Calculated properties

We ran TASK on Ti2Co3Ni4Al5 [P4mm] and found that its density of states within about 0.4 eV of the Fermi level is 0.588 states/eV per atom.
When TaNbMo2S8 [Pmm2] is calculated with rev-vdW-DF2, the density of states within about 0.4 eV of the Fermi level is 0.367 states/eV per atom.